Relaxed structures from a DFT study of Fe on Al's site at the Al core of the 30° Shockley partial in AlAs (F-43m)

They can include metastable forms and reference structures, such as a clean host or a free molecule. Learned potentials proposed many of the starting structures, and made any amorphous part.

The defect in the dipole's cell (Al287As288Fe, charge -1, net moment 4 μB), relaxed in r2SCAN:
576
Lattice="21.4726 -19.6914 0.9582 20.3661 19.6914 -0.876 0 0 16.0645" pbc="T T T"
As 12.513 9.43 -0.386
Al 14.851 10.245 -0.259
Al 28.768 10.234 -0.311
As 17.218 6.144 -0.208
As 24.187 6.13 -0.176
Al 26.5 6.943 -0.23
Al 19.543 6.955 -0.175
As 19.514 9.411 -0.188
As 26.465 9.402 -0.233
Al 21.834 10.225 -0.181
As 14.875 12.704 -0.242
Al 17.206 13.518 -0.152
Al 24.147 13.499 -0.174
Al 24.26 3.672 -0.121
As 21.835 12.683 -0.144
As 17.292 15.975 -0.051
As 24.171 15.959 -0.097
Al 15.238 0.42 0.036
Al 22.07 0.399 0.024
Al 19.614 16.806 -0.032
As 12.993 -0.457 0.126
Al 26.911 -2.864 0.213
As 31.706 -3.587 0.347
Al 13.014 -2.921 0.281
Al 10.742 -6.307 0.467
Al 31.68 -6.066 0.454
As 10.777 -3.895 0.472
As 8.4 -7.013 0.595
Al 6.101 -2.898 0.714
Al 34.081 -2.825 0.801
As 6.151 -0.425 0.853
Al 3.91 0.446 0.961
As 41.283 -0.421 1.073
Al 38.978 0.409 1.133
As 34.224 -0.374 1.237
As 4.236 2.89 1.21
Al 6.595 3.693 1.273
As 6.654 6.153 1.372
Al 34.546 3.755 1.489
As 34.583 6.206 1.521
As 32.239 3.021 1.64
Al 9 6.946 1.55
Al 11.35 10.279 1.601
As 11.44 2.824 1.663
As 13.706 6.145 1.704
Al 29.955 7.007 1.662
As 29.937 9.455 1.68
As 9.598 -0.611 1.759
Al 13.763 3.687 1.781
Al 27.728 3.677 1.827
As 20.708 6.133 1.841
As 27.663 6.141 1.771
Al 23.026 6.947 1.832
Al 16.04 6.96 1.786
As 16.023 9.417 1.761
As 22.993 9.405 1.822
Al 18.351 10.232 1.819
Al 25.308 10.217 1.784
As 25.299 12.675 1.816
As 30.085 -0.429 1.918
As 18.458 2.862 1.888
As 25.421 2.857 1.892
Al 20.778 3.677 1.901
As 18.366 12.69 1.856
Al 20.687 13.51 1.875
Al 23.062 16.804 1.942
As 23.256 -0.421 2.035
Al 25.566 0.399 2
As 20.748 15.97 1.968
As 16.304 -0.413 2.099
Al 11.786 0.409 2.054
Al 18.609 0.41 2.051
As 18.762 -16.816 2.217
Al 21.073 -15.987 2.175
Al 21.138 -6.148 2.248
As 21.078 -3.69 2.178
Al 16.436 -2.87 2.208
Al 23.398 -2.876 2.178
As 21.144 -13.525 2.25
Al 16.526 -12.69 2.313
Al 23.465 -12.705 2.256
As 16.53 -10.232 2.336
As 23.491 -10.244 2.282
Al 18.843 -9.42 2.288
Al 25.82 -9.427 2.322
As 18.821 -6.962 2.269
As 25.813 -6.967 2.291
As 14.137 -3.704 2.309
As 28.103 -3.686 2.261
Al 30.435 -2.834 2.285
Al 32.224 0.662 2.303
Al 14.179 -6.165 2.352
Al 28.145 -6.143 2.356
Al 9.564 -3.012 2.399
As 30.497 -10.27 2.462
Al 11.893 -9.452 2.469
As 11.878 -7.001 2.499
As 32.843 -6.936 2.501
Al 7.239 -6.205 2.615
Al 35.19 -6.148 2.718
As 7.255 -3.753 2.671
Al 7.5 0.419 2.739
As 35.244 -3.69 2.82
Al 37.597 -2.887 2.916
As 2.845 -0.422 2.979
Al 0.55 0.419 3.039
As 37.823 -0.43 3.124
Al 35.516 0.368 3.225
As 7.818 2.829 3.266
As 35.666 2.856 3.455
Al 33.43 6.997 3.549
Al 10.187 3.599 3.604
As 10.182 6.082 3.588
As 12.513 9.422 3.634
Al 31.146 3.819 3.679
As 31.101 6.256 3.667
Al 12.512 6.949 3.69
Al 28.778 10.245 3.703
As 14.943 2.86 3.829
As 28.888 2.857 3.826
As 17.213 6.132 3.807
As 24.192 6.135 3.838
Al 19.539 6.95 3.843
Al 26.504 6.955 3.783
As 19.517 9.408 3.828
As 26.471 9.414 3.782
Al 14.85 10.239 3.758
Al 21.837 10.226 3.835
As 14.87 12.701 3.783
Al 24.163 13.509 3.841
As 21.948 2.858 3.917
Al 17.277 3.676 3.878
Al 24.259 3.676 3.893
As 21.848 12.688 3.871
Al 17.202 13.513 3.867
As 24.222 15.975 3.919
As 26.69 -0.422 4.042
Al 22.095 0.403 4.031
Al 28.999 0.376 3.963
As 17.261 15.972 3.97
Al 19.588 16.802 3.985
As 19.794 -0.418 4.051
Al 15.083 0.412 4.075
As 22.223 -16.809 4.178
Al 17.6 -15.997 4.238
Al 24.551 -15.98 4.184
As 17.604 -3.695 4.212
As 24.575 -3.695 4.207
Al 19.911 -2.874 4.176
Al 26.903 -2.87 4.238
As 12.746 -0.425 4.19
As 17.667 -13.529 4.306
As 24.627 -13.52 4.268
Al 19.981 -12.707 4.266
Al 26.96 -12.703 4.329
As 20 -10.243 4.293
As 26.996 -10.238 4.344
Al 22.32 -9.426 4.286
As 15.351 -6.973 4.344
As 22.305 -6.966 4.265
Al 17.66 -6.152 4.278
Al 24.632 -6.153 4.286
Al 12.956 -2.88 4.302
As 13.067 -10.251 4.447
Al 15.373 -9.429 4.356
Al 29.333 -9.416 4.447
As 29.347 -6.942 4.391
As 31.708 -3.584 4.372
Al 10.687 -6.147 4.492
Al 31.682 -6.071 4.478
As 10.644 -3.655 4.503
As 8.393 -6.992 4.611
Al 6.175 -2.897 4.726
Al 34.09 -2.851 4.831
As 6.438 -0.43 4.819
Al 4.094 0.415 4.949
Al 32.285 0.664 4.895
As 41.214 -0.423 5.101
Al 38.914 0.409 5.176
As 4.267 2.872 5.217
As 34.424 -0.442 5.274
Al 6.613 3.681 5.273
As 6.663 6.144 5.377
Al 34.569 3.749 5.487
As 34.591 6.201 5.537
Al 9.004 6.943 5.56
Al 11.348 10.276 5.619
As 11.395 2.793 5.704
As 32.28 2.998 5.66
As 13.694 6.123 5.725
Al 29.95 7.013 5.692
As 29.934 9.459 5.7
Al 13.739 3.66 5.807
Al 27.718 3.682 5.819
As 27.658 6.145 5.785
Al 16.032 6.945 5.8
Al 23.027 6.945 5.847
As 16.021 9.402 5.772
As 22.992 9.402 5.839
Al 18.349 10.226 5.833
Al 25.306 10.213 5.801
As 25.294 12.668 5.839
As 18.463 2.862 5.903
As 25.413 2.858 5.905
Al 20.782 3.676 5.916
As 20.709 6.133 5.857
As 18.368 12.685 5.869
Al 20.688 13.509 5.886
Al 23.063 16.808 5.941
As 30.276 -0.366 5.963
Al 18.623 0.409 6.035
Al 25.533 0.399 6.033
As 20.748 15.97 5.971
As 16.324 -0.419 6.052
As 23.231 -0.424 6.062
As 18.744 -16.817 6.234
Al 21.06 -15.987 6.194
As 21.071 -3.693 6.198
Al 16.437 -2.875 6.208
Al 23.388 -2.878 6.194
As 21.137 -13.524 6.267
Al 16.53 -12.69 6.33
Al 23.459 -12.699 6.274
As 23.49 -10.238 6.298
Al 18.843 -9.421 6.307
Al 25.82 -9.421 6.341
As 18.818 -6.963 6.29
As 25.819 -6.959 6.308
Al 21.135 -6.15 6.267
As 14.139 -3.712 6.286
As 28.123 -3.666 6.275
Al 30.46 -2.799 6.319
Al 11.655 0.394 6.272
As 16.53 -10.232 6.358
As 11.88 -7.007 6.446
Al 14.183 -6.17 6.352
Al 28.153 -6.129 6.376
As 30.497 -10.273 6.477
Al 11.892 -9.455 6.453
As 32.837 -6.941 6.523
Al 7.234 -6.217 6.644
Al 9.536 -3.009 6.637
Al 35.183 -6.155 6.75
As 7.232 -3.77 6.727
As 35.222 -3.697 6.856
Al 37.573 -2.885 6.949
As 2.87 -0.415 6.924
Al 0.567 0.417 7.01
Al 7.366 0.443 6.962
As 37.766 -0.423 7.184
As 9.539 -0.603 7.258
Al 35.459 0.424 7.33
As 7.779 2.862 7.304
As 35.662 2.888 7.484
Al 10.164 3.616 7.635
As 10.173 6.092 7.607
Al 33.425 7.001 7.562
Al 31.126 3.753 7.676
As 31.111 6.208 7.673
Al 12.507 6.95 7.706
As 12.512 9.42 7.651
Al 28.768 10.235 7.722
As 14.965 2.862 7.842
As 28.855 2.881 7.832
As 17.217 6.143 7.825
Al 26.499 6.943 7.803
As 19.513 9.41 7.846
As 26.464 9.402 7.8
Al 14.853 10.227 7.77
As 14.881 12.678 7.791
Al 29.038 0.428 7.924
As 21.946 2.855 7.937
Al 17.287 3.69 7.892
Al 24.259 3.672 7.912
As 24.186 6.13 7.857
Al 19.542 6.954 7.858
Al 21.833 10.224 7.852
As 21.834 12.683 7.889
Al 17.205 13.512 7.879
Al 24.147 13.499 7.859
As 24.171 15.958 7.937
As 26.728 -0.413 8.029
As 17.272 15.97 7.981
Al 19.6 16.802 7.997
As 19.758 -0.416 8.076
Al 15.238 0.42 8.069
Al 22.069 0.398 8.057
As 22.227 -16.812 8.184
Al 24.556 -15.984 8.188
As 17.587 -3.689 8.231
As 24.573 -3.692 8.217
Al 19.899 -2.872 8.194
Al 26.898 -2.866 8.243
As 12.993 -0.458 8.158
Al 17.603 -15.995 8.265
As 17.668 -13.528 8.325
As 24.628 -13.524 8.274
Al 19.981 -12.706 8.285
Al 26.963 -12.715 8.339
As 20.001 -10.244 8.309
Al 22.321 -9.426 8.304
As 22.307 -6.967 8.28
Al 24.632 -6.15 8.3
Al 17.649 -6.148 8.296
Al 13.014 -2.921 8.314
As 26.995 -10.249 8.358
Al 15.361 -9.425 8.373
As 15.335 -6.966 8.364
As 29.341 -6.95 8.408
As 31.69 -3.594 8.398
As 13.047 -10.232 8.462
Al 29.33 -9.422 8.463
Al 10.742 -6.307 8.5
Al 31.674 -6.075 8.503
As 10.778 -3.895 8.505
As 8.4 -7.013 8.628
Al 6.101 -2.899 8.747
Al 34.063 -2.843 8.886
As 6.15 -0.425 8.886
Al 3.908 0.445 8.994
As 41.275 -0.424 9.104
Al 38.966 0.4 9.18
As 4.235 2.888 9.242
As 34.225 -0.392 9.287
Al 6.593 3.69 9.306
As 6.652 6.149 9.405
Al 34.545 3.741 9.522
As 34.582 6.196 9.55
Al 8.998 6.942 9.583
Al 11.346 10.279 9.635
As 11.44 2.823 9.696
As 32.239 3.007 9.674
As 13.706 6.144 9.738
Al 29.955 7.005 9.693
As 29.937 9.454 9.711
As 9.597 -0.612 9.791
Al 13.763 3.687 9.814
As 27.663 6.141 9.803
Al 16.039 6.961 9.82
As 16.021 9.417 9.798
Al 25.307 10.217 9.816
As 25.298 12.675 9.849
As 18.458 2.862 9.922
As 25.421 2.856 9.924
Al 20.778 3.677 9.934
Al 27.727 3.678 9.861
As 20.707 6.133 9.874
Al 23.026 6.947 9.865
As 22.992 9.405 9.856
Al 18.348 10.234 9.852
As 18.362 12.692 9.891
Al 20.682 13.511 9.907
As 30.087 -0.44 9.954
Al 25.566 0.397 10.035
As 20.739 15.97 9.997
Al 23.055 16.804 9.972
As 16.304 -0.413 10.132
As 23.255 -0.422 10.067
Al 11.786 0.409 10.086
Al 18.609 0.41 10.084
Al 21.068 -15.991 10.208
As 21.076 -3.692 10.209
Al 16.437 -2.87 10.241
Al 23.395 -2.877 10.21
As 18.756 -16.823 10.25
As 21.14 -13.529 10.283
Al 16.523 -12.694 10.346
Al 23.461 -12.709 10.289
As 23.486 -10.249 10.314
Al 18.841 -9.423 10.32
As 18.819 -6.964 10.3
As 25.803 -6.974 10.322
Al 21.137 -6.149 10.28
As 14.138 -3.704 10.341
As 28.071 -3.694 10.282
Al 30.401 -2.857 10.345
As 16.528 -10.235 10.368
Al 25.814 -9.432 10.355
Al 14.179 -6.165 10.385
Al 28.133 -6.148 10.391
Al 9.563 -3.013 10.431
Al 32.227 0.65 10.36
As 30.495 -10.276 10.496
Al 11.893 -9.452 10.501
As 11.878 -7.002 10.531
As 32.841 -6.944 10.538
Al 7.238 -6.205 10.648
Al 35.192 -6.144 10.739
As 7.254 -3.753 10.704
Al 7.5 0.419 10.772
As 35.217 -3.719 10.865
Al 37.548 -2.905 10.952
As 2.841 -0.422 11.011
Al 0.544 0.416 11.072
As 37.809 -0.443 11.162
Al 35.5 0.351 11.307
As 7.818 2.829 11.299
As 35.666 2.852 11.487
Al 10.187 3.6 11.637
As 10.182 6.082 11.621
Al 33.431 6.994 11.578
Al 31.146 3.817 11.711
As 31.102 6.254 11.697
Al 12.511 6.953 11.723
As 12.513 9.425 11.668
Al 28.779 10.245 11.734
As 17.212 6.135 11.843
Al 26.504 6.955 11.816
As 26.471 9.414 11.814
Al 14.847 10.252 11.794
As 14.863 12.709 11.818
As 14.943 2.86 11.862
As 21.949 2.857 11.95
As 28.887 2.856 11.857
Al 17.277 3.679 11.912
Al 24.259 3.675 11.925
As 24.192 6.134 11.87
Al 19.538 6.952 11.876
As 19.514 9.41 11.861
Al 21.835 10.228 11.868
As 21.845 12.689 11.903
Al 17.192 13.521 11.9
Al 24.161 13.509 11.874
As 24.218 15.975 11.949
Al 29.005 0.375 11.996
As 17.251 15.977 12.001
Al 19.576 16.801 12.014
As 19.794 -0.419 12.084
As 26.693 -0.424 12.075
Al 15.083 0.413 12.107
Al 22.096 0.402 12.064
As 22.22 -16.813 12.209
Al 24.547 -15.983 12.216
As 17.605 -3.695 12.245
As 24.57 -3.697 12.24
Al 19.913 -2.874 12.21
As 12.746 -0.425 12.223
Al 17.594 -15.998 12.272
As 17.667 -13.529 12.339
As 24.624 -13.524 12.3
Al 19.979 -12.707 12.299
As 19.998 -10.244 12.325
Al 22.319 -9.427 12.319
As 22.303 -6.968 12.297
Al 17.66 -6.152 12.311
Al 24.629 -6.154 12.319
Al 12.956 -2.88 12.334
Al 26.898 -2.874 12.271
Al 26.956 -12.707 12.361
As 26.99 -10.246 12.375
Al 15.373 -9.429 12.388
As 15.352 -6.974 12.376
As 29.335 -6.956 12.419
As 31.687 -3.592 12.359
As 13.067 -10.253 12.477
Al 29.325 -9.422 12.478
Al 10.688 -6.148 12.524
Al 31.658 -6.048 12.497
As 10.644 -3.655 12.536
As 8.393 -6.992 12.643
Al 6.172 -2.897 12.757
Fe 34.041 -2.845 12.853
As 6.436 -0.43 12.851
Al 4.093 0.415 12.979
Al 32.318 0.658 12.953
As 41.211 -0.424 13.134
Al 38.907 0.403 13.209
As 4.266 2.872 13.249
Al 6.613 3.682 13.305
As 34.432 -0.453 13.351
As 6.664 6.145 13.408
Al 34.568 3.75 13.517
As 34.592 6.204 13.568
Al 9.005 6.948 13.592
Al 11.349 10.297 13.646
As 11.395 2.794 13.737
As 32.277 3.004 13.693
Al 29.951 7.013 13.722
As 29.935 9.46 13.731
Al 13.74 3.662 13.84
Al 27.719 3.681 13.85
As 13.694 6.126 13.757
As 27.659 6.145 13.817
Al 16.031 6.952 13.835
As 16.018 9.411 13.809
Al 25.306 10.213 13.833
As 18.463 2.862 13.935
As 25.414 2.857 13.938
Al 20.782 3.677 13.948
As 20.71 6.133 13.888
Al 23.028 6.945 13.878
As 22.992 9.403 13.871
Al 18.347 10.231 13.866
As 18.365 12.689 13.901
As 25.293 12.669 13.87
Al 20.685 13.511 13.919
As 30.283 -0.367 13.99
As 20.746 15.972 13.999
Al 23.061 16.809 13.972
As 16.325 -0.419 14.085
As 23.233 -0.425 14.095
Al 18.623 0.409 14.067
Al 25.535 0.398 14.063
Al 21.057 -15.987 14.225
As 21.074 -3.692 14.233
Al 16.437 -2.875 14.241
Al 23.392 -2.878 14.23
As 18.743 -16.819 14.265
As 21.137 -13.524 14.299
Al 23.458 -12.699 14.306
As 23.49 -10.239 14.33
Al 18.843 -9.42 14.339
As 18.819 -6.962 14.323
As 25.818 -6.959 14.34
Al 21.136 -6.149 14.3
As 14.139 -3.712 14.318
As 28.123 -3.665 14.307
Al 30.472 -2.809 14.304
Al 11.655 0.395 14.305
Al 16.53 -12.687 14.361
As 16.531 -10.23 14.39
Al 25.819 -9.421 14.373
Al 14.183 -6.17 14.384
Al 28.152 -6.128 14.401
As 30.501 -10.269 14.508
Al 11.893 -9.456 14.484
As 11.881 -7.007 14.478
As 32.841 -6.921 14.54
Al 7.234 -6.217 14.676
Al 9.535 -3.009 14.668
Al 35.181 -6.096 14.775
As 7.231 -3.769 14.758
As 35.241 -3.651 14.867
Al 37.566 -2.884 14.993
As 2.872 -0.414 14.956
Al 0.569 0.419 15.038
Al 7.367 0.444 14.994
As 37.765 -0.415 15.222
As 9.539 -0.602 15.29
Al 35.462 0.465 15.339
As 7.78 2.864 15.336
As 35.67 2.919 15.523
As 10.174 6.096 15.639
Al 33.426 7.004 15.592
Al 10.165 3.619 15.667
Al 31.124 3.76 15.703
As 31.11 6.214 15.706
Al 12.508 6.958 15.737
Al 29.038 0.425 15.939
As 14.966 2.863 15.874
As 28.856 2.88 15.864
Al 17.287 3.69 15.923
As 21.946 2.855 15.969
As 19.758 -0.416 16.108
As 26.73 -0.413 16.062
As 22.228 -16.811 16.215
Al 24.557 -15.983 16.219
Al 19.9 -2.871 16.227
Al 17.611 -15.983 16.295
As 24.63 -13.522 16.306
Al 19.985 -12.701 16.317
As 20.005 -10.24 16.342
Al 22.324 -9.423 16.337
As 22.31 -6.964 16.313
Al 17.649 -6.147 16.329
Al 24.636 -6.148 16.333
As 17.588 -3.688 16.263
As 24.583 -3.69 16.255
As 17.673 -13.518 16.357
Al 26.965 -12.712 16.37
As 26.998 -10.246 16.389
Al 15.362 -9.424 16.405
As 15.336 -6.965 16.396
As 29.346 -6.944 16.437
As 13.047 -10.229 16.494
Al 29.333 -9.417 16.491
